DFT results

r2SCAN ΔSCF on HSE06 geometries run on Al2O3 on In0.5Ga0.5As(001) (As-term.), As atom (bonded to 1 Ga at 2.41 Å, 1 Al at 2.56 Å and 1 In at 2.69 Å; 4.2 Å from the defect's centre; 0.6 Å into the In0.5Ga0.5As from the interface) at an As dangling bond (backed by one As, one Ga and one In) with S in place of the As (charge -2; 1.0 Å into the In0.5Ga0.5As from the interface) in a stack (remark: atoms' shifts narrowly missed their lab check; one small model of the interface; the alloy is an ordered stand-in; includes a wider rearrangement of the stack) finished: core-level As 3d binding-energy shift (relative to the mean line inside the In0.5Ga0.5As without the defect) = -1.02 eV